DFT results

C on O's site near the interface of amorphous HfO2 on amorphous In3GaZn2O8, 0.5 Å into the amorphous In3GaZn2O8 from interface 1 by HSE06 (remark: one site in one model; a metastable level; the glass itself may hold the carrier; includes a wider rearrangement of the stack; this method missed its lab check) -> transition level above valence band of amorphous In3GaZn2O8 (+3/+2) 1.65 eV
interstitial O atom in the vicinity of the a-Al<sub>2</sub>O<sub>3</sub>/a-In<sub>3</sub>GaZn<sub>2</sub>O<sub>8</sub> interface, interface 2, 1.4 Å into a-Al<sub>2</sub>O<sub>3</sub>, bonds to 1 Al + 2 O (q = +2) and to 3 Al + 1 In (q = -2) by HSE06 (remark: one site in one model; a metastable level; this method missed its lab check) -> transition level above valence band of amorphous In3GaZn2O8 (0/-1) 1.66 eV, transition level below conduction band of amorphous In3GaZn2O8 (0/-1) 0.60 eV, transition level above valence band of amorphous Al2O3 (0/-1) 2.11 eV, transition level below conduction band of amorphous Al2O3 (0/-1) 3.33 eV